According to DFT-PBEsol, monoclinic Mg2La2N2SO [Pm] has a hole eff. mass (directional harmonic avg.) of 1.474 m0. According to rev-vdW-DF2, monoclinic Pb2Sn6Se7S [Cm] has a hole eff. mass (directional harmonic avg.) of 0.127 m0 and a formation energy referenced to the Pm phases of PbSn3S4 and PbSn3Se4 of 2.890 meV atom⁻¹. According to DFT-HSE06, tetragonal Zr2Pd2AlSb (zirconium palladium aluminum antimonide) [I-42d] (remark: doubtful) has a hole eff. mass (directional harmonic avg.) of 0.574 m0. At the SCAN+rVV10 level, BaPo [Fm-3m] shows a hole eff. mass (directional harmonic avg.) of 0.333 m0. According to r2SCAN+D3(BJ), monoclinic rhodium(III) bromide (RhBr3) [C2/m] has a hole eff. mass (directional harmonic avg.) of 1.684 m0. According to r2SCAN+rVV10+SOC, triclinic GaSeTe [P1] has a hole eff. mass (directional harmonic avg.) of 0.368 m0. According to DFT-r2SCAN, orthorhombic GaAl4P2As3 [Imm2] has a hole eff. mass (directional harmonic avg.) of 0.307 m0. At the r2SCAN+SOC level, trigonal TlSbTeO6 [P312] shows a hole eff. mass (directional harmonic avg.) of 0.801 m0. At the optB88-vdW level, monoclinic K2PbSSe [P2_1/m] shows a hole eff. mass (directional harmonic avg.) of 0.870 m0. According to r2SCAN+D3(BJ), a sheet of monoclinic MgBrAt [C2/m] (2 ML) (remark: doubtful) has a hole eff. mass (directional harmonic avg.) of 0.447 m0. At the DFT-r2SCAN level, monoclinic MgCd3Zn2Te2S4 [Cm] shows a hole eff. mass (directional harmonic avg.) of 0.416 m0 and a formation energy referenced to the Cm phases of MgCd3Zn2S6 and MgCd3Zn2Te6 of 30.03 meV atom⁻¹. According to TASK, orthorhombic K2Li4SbAs [Pmm2] (remark: doubtful) has a hole eff. mass (directional harmonic avg.) of 0.525 m0. According to DFT-PBEsol, orthorhombic Cu2SiSeTe2 [Cmc2_1] (remark: doubtful: the gap is so narrow that the bands may be inverted) has a hole eff. mass (directional harmonic avg.) of 0.470 m0. According to DFT-r2SCAN, Ba2RaAl3Si3H3 [R3] has a hole eff. mass (directional harmonic avg.) of 0.750 m0, an optical transition energy (median) of 3.096 eV and a formation energy referenced to the P3m1 phases of RaAlSiH and BaAlSiH of 2.149 meV atom⁻¹. At the MS1 level, trigonal NaCuTiF6 (sodium copper titanium fluoride) [P312] (remark: doubtful) shows a hole eff. mass (directional harmonic avg.) of 5.027 m0. At the DFT-HSE06 level, K2NaYCl6 [R-3] (remark: doubtful) shows a hole eff. mass (directional harmonic avg.) of 4.719 m0.